Simulation summary

compound & system & method & remark & vertical IE [eV] & adiabatic ionization energy [eV] & electron affinity (vertical) [eV] \\
\hline
gaseous Ir(PH3) & name: (phosphine)iridium & CCSD(T)//ωB97X-D3(BJ) & not checked against measurements & 7.61 & 7.49 & 0.60 \\